With ωB97M-V//ωB97X-D3(BJ), we obtain for the gas-phase dissociation La(NEtMe)2(OH)⁻ → La(NEtMe)2 + OH⁻ (remark: not checked against measurements) an energy change on dissociation at 0 K of 3.90 eV.
With ωB97M-V//ωB97X-D3(BJ), we obtain for the gas-phase dissociation BMe2Ph⁻ → BMe2 + Ph⁻ (remark: not checked against measurements; more diffuse functions might bind the anion more) an energy change on dissociation at 0 K of 3.94 eV.